thermal ALD of TiSi<sub>2</sub> on Si-terminated C54-TiSi<sub>2</sub>(111) using a TiF<sub>4</sub>/SiHCl<sub>3</sub>/H<sub>2</sub> pulse sequence, doses: 10 Pa for 2 s then 100 Pa for 10 s then 100 Pa for 10 s, with 5 s purges by a mean-field microkinetic model on optB88-vdW//rev-vdW-DF2 (worse than guessing on published processes) (remark: this model missed its lab check; some by-products' volatility is assumed; saturation is unsure, as dense layers rebuild the surface; etching; that may be false, as this functional puts deposition too far uphill; the amount may depend on the film's assumed reach) => net areal density of Si atoms added per cycle at 300 °C -10 atoms/nm², net areal density of Ti atoms added per cycle at 300 °C -5.0 atoms/nm², net areal density of Si atoms added per cycle at 400 °C -10 atoms/nm², net areal density of Ti atoms added per cycle at 400 °C -5.0 atoms/nm²